Simulation summary

## La2Zn4GaAl3 (space group P-4m2), neutral Zn-on-La antisite, 30-atom cell
HSE06 results
density of states within about 0.4 eV of the Fermi level: 0.266 states/eV per atom

## Ni-Cu compound NiCu₄ (space group I4/mmm, No. 139), (1 0 1) surface, slab thickness = 5.0 Å
vdW-DF-cx results
work function: 4.50 eV

## Mn-Fe-Pd-Ni compound MnFe₅PdNi₃ (space group P4mm, No. 99)
PBEsol results
remark: doubtful
elastic constant C13: 148.9 GPa
elastic constant C33: 313.4 GPa
elastic constant C44: 142.1 GPa
largest spin moment on one atom: 2.671 μB
Poisson's ratio (Hill average): 0.276

## titanium iron indium nitride (Ti₁₅FeIn₈N₈) (space group P3m1, No. 156)
r²SCAN results
lattice constant a: 6.166 Å
lattice constant c: 13.89 Å

## C15 TaV2 (space group Fd-3m), Li substituting for V, 1 in 16
vdW-DF3-opt1 results
density of states within about 0.4 eV of the Fermi level: 1.108 states/eV per atom

## Ti₆SiC₂N₂ (space group C2/m, No. 12)
r²SCAN results
formation energy: -1.10 eV/atom

## SrPd3Ga (space group P4/nmm)
LDA results
density of states within about 0.4 eV of the Fermi level: 0.366 states/eV per atom

## Y-Ru-Ir compound Y₄RuIr (space group C2/c, No. 15), V_Y[0] center (4-fold site), relative to the pure elements, supercell of 24 atoms
LDA results
remark: doubtful: it includes the strain energy of another functional's geometry
formation energy: 2.89 eV

## TaNb2Si2 (space group P4/mbm)
PET-OMat-S (machine-learned potential) results
volume: 16.0 Å³/atom

## manganese cobalt oxide (MnCoO₄) (space group Imma, No. 74), (1 1 0) surface, slab thickness = 6.0 Å
HISS results
remark: doubtful: this k-mesh is coarse for a metal
ionization energy: 7.53 eV

## calcium yttrium oxide (CaYO₄) (space group Cm, No. 8)
PBEsol results
remark: doubtful: the average over energy may be far from the value at the Fermi level itself, and can even change the other way
density of states within about 0.4 eV of the Fermi level: 0.836 states/eV per atom

## MnNi3 (space group I4/mmm), (100) surface, 7.0 Å film
r²SCAN results
remark: not the ground state
work function: 4.55 eV

## zirconium zinc cadmium oxide (Zr₄ZnCdO) (space group P1̄, No. 2)
vdW-DF-cx results
remark: doubtful: it includes the strain energy of another functional's geometry
energy of mixing from Zr4Zn2O and Zr4Cd2O in the C2/m structure: 17.66 meV/atom

## (0 1 0)-oriented Ag₂HgSiS₃Te surface (space group Cm, No. 8), slab thickness = 7.9 Å
HSE06 results
calculated band gap: 2.35 eV

## Au-Al compound Au₃Al₂ (space group Pnma, No. 62)
HSEsol results
remark: doubtful
density of states within about 0.4 eV of the Fermi level: 0.186 states/eV per atom

## IrAsTe (space group P2₁/c, No. 14), Irᵢ[0] center, simulation box of 24 atoms
optB88-vdW results
calculated widest gap near the Fermi level: 0.210 eV
calculated gap between filled and empty levels: 0.000 eV

## TaMo3S4Se4 (space group P1), P substituting for Se (site 3 of 4), 1 in 8
PET-OMat-S (machine-learned potential) results
remark: doubtful: it includes the strain energy of another functional's geometry
substitution energy: 1.14 eV

## Mg-Co compound MgCo (space group Fd3̄m, No. 227), Co_Mg[0] center, simulation box of 24 atoms
LDA results
net spin moment of the cell: 14.92 μB
largest spin moment on one atom: 1.508 μB

## Hf2ZrC2N (space group P3m1), (11-20) surface, 6.5 Å film
r²SCAN results
density of states within about 0.2 eV of the Fermi level: 0.481 states/eV per atom

## TiTaFeCo (space group F-43m), neutral Ta-on-Fe antisite, 32-atom cell, from the pure elements
r²SCAN results
formation energy: 1.27 eV

## KHgC₃N₃S₃ (space group P2₁/m, No. 11), B_C center (site 3 of 3), 1 of 12 replaced
r²SCAN results
lattice constant a: 11.08 Å
lattice constant b: 4.041 Å
lattice constant c: 11.49 Å
mean distance from the doped site to its nearest neighbour: 1.310 Å
change in volume per atom: 0.310 %

## LiSO₃F (space group C2/m, No. 12), 2D slab, layer count 2
LDA results
calculated band gap: 6.09 eV

## Ba2PdGe (space group R3m)
WC results
remark: doubtful: it includes the strain energy of another functional's geometry
formation energy: -0.62 eV/atom

## strontium calcium tin oxide (SrCa₃Sn₂O₈) (space group Amm2, No. 38)
HSE06 results
density: 4.857 g/cm³
mean distance to the nearest neighbour: 2.083 Å
lattice constant a: 5.685 Å
lattice constant b: 5.684 Å
lattice constant c: 12.13 Å
mean distance from Sr to its nearest neighbour: 2.287 Å

## Co-Pt compound CoPt₅ (space group P4/mmm, No. 123)
SevenNet-0 (machine-learned potential) results
lowest optical phonon at the zone centre (negative if imaginary): 34.65 cm⁻¹

## (101̄1)-oriented hexagonal GeO₂ surface, slab thickness = 13.8 Å
MACE-MPA-0 (machine-learned potential) results
surface energy: 1.20 J/m2

## TaIrCuNi3 (space group R3m)
WC results
remark: doubtful: it includes the strain energy of another functional's geometry
energy of mixing from TaIrCu4 and TaIrNi4 in the F-43m structure: 11.06 meV/atom

## WMo₂S₅Te (space group Cm, No. 8)
HSE06+D3(BJ) results
calculated smallest direct gap: 2.009 eV
hole mass (harmonic mean over directions): 0.789 m_e

## ZrMo3C2N2 (space group C2/m)
HSE06 results
remark: doubtful: it includes the strain energy of another functional's geometry
formation energy: -0.39 eV/atom

## zirconium iron germanide (ZrFe₄Ge₂) (space group P4₂/mnm, No. 136)
LDA results
net magnetic moment: 0.63 μB/atom

## cesium sodium manganese hydride (Cs₂NaMnH₆) (space group P3̄m1, No. 164), (112̄0) surface, slab thickness = 6.2 Å
r2SCAN+rVV10 results
surface energy: 0.30 J/m2

## PbSnS2 (space group C2/m), (010) surface, 12.3 Å film
PBEsol results
remark: doubtful: the cells may differ in a second way, such as a distortion that only some of them made, so their differences needn't come from the stated change
electron affinity: 3.65 eV